DFT results

HSE06@PBE gives MgCdZnS3 in P3m1 (+1.2% biaxial strain in the (0001) plane) a calculated lowest direct bandgap of 2.545 eV. Experiment gives LiBiO3 (Pccn) an optical gap of 1.7 eV (diffuse reflectance). PBE0@PBE predicts that the lithium bismuth oxide LiBiO<sub>3</sub> in R-3c has a calculated lowest direct bandgap of 2.526 eV. DFT (PBE) predicts that Cs3TaO8 in I-42m (+1.5% biaxial strain in the (110) plane) has a calculated lowest direct bandgap of 3.287 eV. HSE06@PBE predicts that Cd4HfSnO8 in P2/m (at 7.5 GPa) has a calculated lowest direct bandgap of 2.617 eV. PBE0@PBE predicts that GaAl<sub>3</sub>PAs<sub>3</sub> in Cm has a calculated lowest direct bandgap of 2.824 eV. DFT (r2SCAN) predicts that HfZr3O8 in I-42m (-0.75% biaxial strain in the (110) plane) has a calculated lowest direct bandgap of 4.700 eV. DFT (PBE) predicts that the barium hafnium zirconium nitride Ba<sub>2</sub>HfZrN<sub>4</sub> in P4mm has a calculated lowest direct bandgap of 1.024 eV. DFT (LDA) gives Ba2CaMoO6 in I4/m a calculated lowest direct bandgap of 2.195 eV. DFT (LDA) gives a freestanding sheet of SnCdSSe (biaxial strain ε<sub>∥</sub> = +1.6%) a calculated lowest direct bandgap of 0.827 eV. DFT (LDA) gives PbB2GeO6 in R-3 (-3% biaxial strain in the (0001) plane) a calculated lowest direct bandgap of 4.273 eV. PBE0 predicts that cubic SrZrO<sub>3</sub> in Pm-3m has a calculated lowest direct bandgap of 6.049 eV. HSE06@PBE gives ZnWO4 in P2/c (-0.5% biaxial strain in the (001) plane) a calculated lowest direct bandgap of 4.702 eV. HSE06@PBE predicts that the cesium mercury telluride Cs<sub>2</sub>HgTe<sub>2</sub> in Pbam (in the unit cell of Cs<sub>2</sub>HgSe<sub>2</sub>) has a calculated lowest direct bandgap of 2.565 eV. DFT (LDA) gives the tin platinum sulfide SnPtS<sub>4</sub> in P3m1 (+0.8% equibiaxial strain in (0001)) a calculated lowest direct bandgap of 1.312 eV. GW (G0W0 from PBE) gives the hafnium tin oxide HfSnO<sub>4</sub> in Pnc2 a calculated lowest direct bandgap of 4.649 eV. GW (G0W0 from PBE) gives the gallium aluminum nitride GaAlN<sub>2</sub> in P3m1 (+2.4% equibiaxial strain in (0001)) a calculated lowest direct bandgap of 3.899 eV.